Calculated properties

C14 SrMg2 [P63/mmc] (relaxed using the r2SCAN functional) was studied in r2SCAN + Boltzmann transport with a constant mean free path (remark: this method missed its lab check), where its apparent carrier concentration from the magnitude of the mean Hall coefficient at 295 K equals 0.795 ×10²² cm⁻³ and its μ_Hall/ℓ (T = 295 K, MFP ℓ in nm) equals 3.86 cm²/(V s).
Within r2SCAN+rVV10//rev-vdW-DF2, Al(CH3)3F adsorbed on RhAl(110) exposing both Al and Rh atoms (remark: the same calculation in rev-vdW-DF2 missed its lab check; some starts fell apart, so it may be short-lived) is found to have a formation energy w.r.t. Al(s) + CH4(g) + HF(g) + H2(g) of -0.53 eV.
The reaction C4H12NOSi* + H2O → C4H13NOSi + OH* at a full inhibitor layer of bis(dimethylamino)dimethylsilane (bound by SiMe2(NMe2)2 + H* → SiC4H12N* + C2H7N; 1.8 per nm²) on amorphous Al2O3 with 7.2 OH per nm² (1.11 nm² cell) was studied in ωB97M-V//r2SCAN+rVV10 (remark: r2SCAN+rVV10 missed its lab check on layers' densities and losses; one patch of a glass that a learned potential made; the slab has a lower form), where its ETS − EIS, with the adsorbed state as initial state (IS) equals 1.27 eV, its apparent activation energy relative to the separated reactants equals 0.41 eV, its adsorbed-product state energy with respect to the isolated reactants equals 0.29 eV, its ΔE, separated reactants → separated products equals 1.06 eV and its reaction energy for desorption of the gaseous product equals 0.77 eV.
Sb/N co-substituted rutile TiO2 (2 Ti-site Sb and 2 O-site N per 8 f.u.) (most stable configuration found, fully relaxed cell, orthorhombic Imm2, parent rutile axes with a ≤ b) was studied in PBEsol on r2SCAN+rVV10 geometries (remark: this method missed its lab check), where its ε∞,aa equals 6.99, its bb component of the electronic dielectric tensor equals 6.99 and its clamped-ion dielectric constant in the c direction equals 8.15.
Within RPBE-D3//r2SCAN+rVV10, CH2 adsorbed on Si0.5Ge0.5(100)-(2×1), with one H on each dimer atom (coverage 0.82 per nm², intact) (remark: not checked against measurements; one random arrangement of the alloy; at best metastable, as a reacted form is lower in r2SCAN+rVV10; a bond of the surface opens) is found to have an electronic adsorption energy ΔE_ads, exothermic negative of -3.80 eV.
The band of the Hf-Cl stretch of Cl bonded to Hf (2 modes per cell) at the reacting site after the step O-H* + HfCl4 → O-HfCl3* + HCl on Si(100)-(2×1), with one OH and one H on each dimer, and every OH on the same side of the row (1.2 nm² cell) was studied in PBEsol (remark: not checked against measurements; the product may have lower forms; rough, from few k-points), where its IR intensity per cell summed over both in-plane directions equals 150 km/mol.
Within rev-vdW-DF2, CH3NCH2 surface species on an WSi2(112) slab (tetragonal, Si-terminated) (remark: the surface itself rearranges) is found to have a ΔZPVE on adsorption of 0.07 eV, a q_ads (Bader) of -1.29 e, a work-function difference between the surface with and without the adsorbate, one adsorbate per 1.24 nm² of -0.46 eV and a maximum harmonic vibrational wavenumber of the adsorbate of 2995 cm-1.
Within r²SCAN, an O vacancy near the interface of monoclinic HfO2 with its (001) face on amorphous SiO2 (0.2 Å into the monoclinic HfO2 from interface 1, total charge +2, reaction: H in the O vacancy + H on a nearby anion → the vacancy + H2) (remark: one path at one site in one model; the bonds that change differ from those named; may include a change elsewhere in the stack; more than one step, with one saddle converged; not checked against measurements) is found to have a forward barrier height of 2.40 eV and an activation energy for the reverse reaction, Ea,r of 4.12 eV.
Within r2SCAN+rVV10, the reaction Nb-O + H2O → Nb-OH + H-O of one molecule with one Nb-O bond in a-Nb2O5 (attack on the Nb of an NbO5 unit at one 1.88 Å bond chosen for a low saddle point, leaving O shared by 2 Nb with a bridging angle of 99°) (remark: this method missed its lab check on reaction energies; a learned potential made the glass; other bonds change too; the search is unsure in glasses with a metal; the molecule splits at another bond first; the attacked bond doesn't fully break) is found to have a ΔrE relative to the infinitely separated molecule and glass, negative if exoergic of -1.40 eV.
Within r²SCAN, C substituting for As (CAs) in CuAu-I ordered In0.5Ga0.5As [P-4m2] (In and Ga in alternate (001) planes (the real alloy is mostly random), charge -1, C2v symmetry, local vibrational mode: the highest of 3) is found to have a Δω_harm (¹²C→¹³C at defect C) of -20.3 cm-1.
Within HSEsol, the Li-Si pair (LiZn–SiGa) in indium gallium zinc oxide (InGaZnO4) [P2/m] (ordered cation sublattice, most stable configuration taken separately for each charge state) (remark: the supercell may bias an open shell's anisotropy; not checked against measurements) is found to have a lowest principal value of the force dipole tensor at defect charge q = +1, Fermi level at the top of the valence band (positive when it dilates the crystal) of -10.5 eV, an elastic dipole P_mid (intermediate eigenvalue, positive for outward expansion of the crystal), charge +1, EF = VBM of -4.3 eV and a most positive principal value of the elastic dipole tensor for charge state +1, Fermi level pinned at the VBM (positive for an expansive defect) of 4.3 eV.
Ta substituting for Ga (TaGa) in ordered Ga0.125Al0.875N [Cm] (chemically ordered alloy) was studied in r2SCAN with HSE06 band edges (remark: such peaks were too low in GaN), where its peak photon energy emitted if hole capture by the +1 charge state is radiative equals 2.63 eV.
Within DD-r2SCAN, As substituting for Zn (AsZn) in wurtzite zinc monoxide [P63mc] (lowest-energy configuration for each charge state) (remark: not checked against measurements) is found to have a lowest principal value of the force dipole tensor at defect charge q = +1, Fermi level at the top of the valence band (positive when it dilates the crystal) of 5.2 eV, an elastic dipole P_mid (intermediate eigenvalue, positive for outward expansion of the crystal), charge +1, EF = VBM of 5.2 eV and a most positive principal value of the elastic dipole tensor for charge state +1, Fermi level pinned at the VBM (positive for an expansive defect) of 10.2 eV.
The reaction RuCpEt(CO)2 → Ru(C5H5)Et(CO)* + CO (RuCpEt(CO)2 = dicarbonyl(cyclopentadienyl)(ethyl)ruthenium) on amorphous TiO2 surface with an OH density of 4.1 nm⁻² (1.46 nm² of surface per supercell) was studied in HSE06-D3(BJ)//r2SCAN+rVV10 (remark: not checked against measurements; one patch of a glass that a learned potential made), where its adsorbed-product state energy with respect to the isolated reactants equals 0.61 eV, its ΔE, separated reactants → separated products equals 0.94 eV and its reaction energy for desorption of the gaseous product equals 0.33 eV.
Within rev-vdW-DF2, the reaction Ti(N(CH3)2)* → Ti(CH3NCH2)* + H* on Si/Ti-terminated Ti5Si3(0001) (remark: this method missed its lab check; the program warned about an electronic state) is found to have a reaction barrier measured from the adsorbed reactant of 0.01 eV.
Within ωB97M-V/SMD//B3LYP-D4, the aqueous cleavage of the B-O bond of B(OH)F-OSi(OH)3 (a cluster model of borosilicate glass) by HF with H3O⁺ (3 further explicit waters, etchant at 1 mol/L, its parts already together, associative path) (remark: this method missed its lab check; no saddle was found, so a constrained structure stands in for it) is found to have a ΔE(TS3, B–O cleavage) relative to isolated reactants of -42.0 kJ mol⁻¹.